{"compound": "gas-phase protolysis NbH3Cp2 + HCl → NbH2Cp2Cl + H2", "method": "ωB97X-D3(BJ)", "r_Nb–Cl (new bond in product 1) [angstrom]": 2.50, "Mayer bond order of the new Nb-Cl bond in the first product": 0.84, "Hirshfeld charge q(Nb) in the first product [e]": 0.50, "second-product H–H separation for the newly formed bond [angstrom]": 0.76, "Mayer bond order of the new H-H bond in the second product": 1.00}
{"compound": "the transition state of the gas-phase ligand exchange Nb(CH3)3Cl2 + SiH3N(CH3)2 → Nb(N(CH3)2)(CH3)3Cl + SiH3Cl", "system": "singlet path", "method": "ωB97X-D3(BJ)", "r(Nb–Cl) for the bond being broken [angstrom]": 2.81, "Mayer bond order (MBO) of the Nb–Cl bond being broken": 0.38, "r(Si–N) for the bond being broken [angstrom]": 2.33, "Mayer bond order (MBO) of the Si–N bond being broken": 0.30, "bond-forming Nb···N distance [angstrom]": 2.03, "forming-bond Nb-N Mayer BO": 0.74}